Calculated properties

With PBEsol on HSE06 geometries, we obtain for the Si-Sb pair (Si(i)–Sb(Si)) in diamond cubic silicon (space group Fd-3m, cubic) (Q = 0, S = 1/2, point group ~Cs) a total spin population on the Sb atoms of 0.32 electrons and a total spin population on the Si atoms of 0.68 electrons.